First-principles data

At the hybrid DFT (HSE06) level, ordered Mg$_{1.5}$Hg$_{0.5}$OS (C2) shows a calculated band gap E$_g$ of 2.3 eV.
At the MACE-MPA-0 (machine-learned potential) level, Sc4SiGe3 (Cm) shows a Voigt–Reuss–Hill shear modulus of 66.63 GPa, an E$_{VRH}$ of 160.0 GPa, a maximum zone-centre vibrational frequency of the computational cell of 291.0 cm⁻¹, an energy of mixing ΔE$_{mix}$ (reference states: ScSi and ScGe, both in space group Cmcm) of 6.204 meV/atom, a Poisson's ratio (Voigt–Reuss–Hill average) of 0.201 and a v$_L$ (polycrystal) of 6.174 km/s.
At the DFT-PBEsol level, substitutional C on the N site (4-fold site) in β-NaN$_3$ (1 out of 39) shows a net spin magnetisation per cell of 1 Bohr magnetons and a largest atomic spin magnetic moment of 0.247 Bohr magnetons.
At the hybrid DFT (HSE06) level, substitutional In on the Mg site (site 2 of 3) in Mg$_7$Sb (P$\bar{6}$m2) (1 out of 42) shows a mean density of states in a window of roughly ±0.4 eV centred on E$_F$ of 0.298 states/eV per atom.
At the DFT (r2SCAN) level, substitutional Zr on the Ta site in TaWMoP$_3$ (R3) (1 out of 4) shows a mean density of states in a window of roughly ±0.4 eV centred on E$_F$ of 0.438 states/eV per atom.
According to DFT-PBEsol, the (11-20) surface of AgAlSe2 (P3m1) (7.4 Å film) has a γ$_{surf}$ of 0.1 J m-2.
At the DD-RSH-CAM level, Mg$_2$TiSiN$_4$ (Pmn2$_1$) shows a calculated max. energy gap near E$_F$ of 4.920 eV and a calculated occupied-unoccupied gap of 4.920 eV.
According to PBEsol+DMFT, a neutral Te vacancy defect (5-fold site) in Pd$_2$SnTe$_3$Se$_3$ (Cm) (27-atom supercell) has a largest screened d-shell local moment in the paramagnetic phase of 0.036 Bohr magnetons and a largest instantaneous d-shell magnetic moment of 0.872 Bohr magnetons.
At the DFT (r2SCAN) level, substitutional Y on the In site in D022 Pd$_3$In (doped with 20% yttrium) shows a lattice constant a of 4.154 Å, a cell parameter along the c axis of 7.545 Å, an average distance from the dopant site to its 12 nearest neighbors of 2.880 Å and a relative change in volume per atom of 1.806 %.
According to HSE12s, Ca$_3$Sn$_2$PbHg$_3$O$_6$Cl$_6$ (Cm) (remark: doubtful: it includes the strain energy of another functional's geometry) has an energy of mixing ΔE$_{mix}$ (reference states: CaPbHgO$_2$Cl$_2$ and CaSnHgO$_2$Cl$_2$, both in space group Cm) of -4.631 meV/atom.
According to AM05, Y$_3$AsSb$_2$ (Fmmm) has a mean density of states in a window of roughly ±0.4 eV centred on E$_F$ of 0.136 states/eV per atom.
According to hybrid DFT (HSE06), Mo$_2$IrPt$_5$ (Amm2) has a mean density of states in a window of roughly ±0.4 eV centred on E$_F$ of 0.519 states/eV per atom.
According to PET-OMAD-S (machine-learned potential), Sn2SiGe5C2 (Cm) has a bulk modulus B$_0$ of 85 GPa.
At the DFT (r2SCAN) level, Rb$_2$PdH$_2$ (I4/mmm) shows a reciprocal of the direction-averaged inverse hole effective mass of 1.937 mₑ.
At the DFT (LDA) level, substitutional Sc on the Ca site in Sr$_2$CaAu$_2$ (P4/mbm) (1 out of 6) (remark: doubtful: it includes the strain energy of another functional's geometry) shows a substitutional energy of 0.7 eV.
At the hybrid DFT (HSE06) level, Mg$_4$Sc$_3$TiRh$_4$Pt$_4$ (P$\bar{4}$2m) (remark: doubtful: the cell and its end members may not have kept one structure) shows an energy of mixing ΔE$_{mix}$ (reference states: MgScRhPt and MgTiRhPt, both in space group P$\bar{4}$2m) of -3.772 meV/atom.
At the hybrid DFT (HSE06) level, substitutional Mn on the Si site (site 1 of 7) in 21R-SiC (doped with 3.57% manganese) shows a calculated max. energy gap near E$_F$ of 0.437 eV, a net spin magnetisation per cell of 3 Bohr magnetons and a largest atomic spin magnetic moment of 3.232 Bohr magnetons. In experiments on undoped SiC (21R, R3m), the band gap is 2.86 eV (4.2 K, indirect, exciton gap (exciton binding energy not added)).
According to PET-OMat-S (machine-learned potential), CrPt5 (P4/mmm) has a cell volume per atom of 15 A^3/atom.
At the DFT (r2SCAN) level, MgZn2Se2Te (P21) shows a calculated max. energy gap near E$_F$ of 1.640 eV and a calculated occupied-unoccupied gap of 1.640 eV.
At the rev-vdW-DF2 level, ordered W$_{0.5}$Mo$_{0.5}$Se$_{1.5}$Te$_{0.5}$ (P$\bar{3}$m1) shows a Voigt–Reuss–Hill shear modulus of 35.09 GPa, an E$_{VRH}$ of 84.54 GPa, an elastic modulus C$_{11}$ of 169.8 GPa and an elastic modulus C$_{12}$ of 35.62 GPa.
According to DFT (r2SCAN), neutral Ag on the Au site in AuAgIn (I4mm) (27-site supercell, all Δμ = 0 relative to the elemental phases) has an energy of formation of 0.3 eV.
According to DFT (LDA), substitutional Ga on the Pt site in Pt$_2$Cu$_3$ (P4$_2$/m) (1 out of 12) (remark: doubtful: it includes the strain energy of another functional's geometry) has a substitutional energy of -1.0 eV.
At the r2SCAN0 level, a neutral Lu vacancy defect in LuF$_3$ (Pm$\bar{3}$m) (32-atom supercell) (remark: doubtful) shows a calculated max. energy gap near E$_F$ of 5.093 eV.
At the PBEsol+DMFT level, a (110)-oriented film of MnAu$_2$Zn (thickness ≈ 9 Å) shows a calculated band gap E$_g$ of 0.0 eV.